First-principles data

compound & space group & functional & result \\
\hline
Sr$_6$Sb$_2$ON & Fm$\bar{3}$m, no. 225 & r²SCAN+rVV10 & interband imaginary permittivity ε″ at 3 eV 6.8; interband imaginary permittivity ε″ at 5 eV 6.0 \\
Au-In-Ga compound Au$_2$InGa$_2$ & P6$_3$/mmc, no. 194 & DFT (r2SCAN) & G-modulus 23.1 GPa; modulus of elasticity 63.9 GPa; Poisson coefficient 0.38; ρ$_{calc}$ 10.7 g/cm³; bulk modulus (K) 89.9 GPa; universal elastic anisotropy (A$_U$) 1.3 \\
C$_4$H$_8$Cl$_4$N$_3$O$_2$P$_3$ & Cc, no. 9 & r²SCAN + SOC & spin splitting ΔE$_{VB}$ 0.00 meV; spin splitting of the conduction band 1 meV \\
yttrium selenide Y$_2$Se$_3$ & P2$_1$/m, no. 11 & hybrid DFT (HSE06) & calculated energy band gap 2.31 eV \\
Fr3ZnF6 & Fm-3m & DFT (r2SCAN) & D(E$_F$) 0.37 per eV per atom \\
La2Bi2Ti3O12 & Fmm2 & DFT (r2SCAN) & average QTAIM atomic volume of La 17.2 Å^3; average QTAIM atomic volume of Bi 19.2 Å^3; average QTAIM atomic volume of Ti 6.8 Å^3; average QTAIM atomic volume of O 12.6 Å^3 \\
K-Cd-Bi compound K$_4$CdBi$_2$ & C222$_1$, no. 20 & r²SCAN+rVV10 & Bi 6p electron count per atom (filled states) 4.6; Bi 6p-band center vs. VBM (occupied states) -0.80 eV \\
zirconium aluminum tin nitride Zr$_4$AlSnN$_2$ & P$\bar{6}$m2, no. 187 & DFT (r2SCAN) & average net Bader charge per Zr atom 1.47 e; average net Bader charge per Al atom -0.96 e; average net Bader charge per Sn atom -1.01 e; average net Bader charge per N atom -1.95 e \\